Simulation summary

1. Pb3SSeTe (space group C2/m), (100) surface, 13.0 Å film: optB86b-vdW ionization potential 4.57 eV
2. cubic Cs₂CeI₆ (space group Fm3̄m), (111) face, 6.8 Å film: HSEsol ionization potential 6.53 eV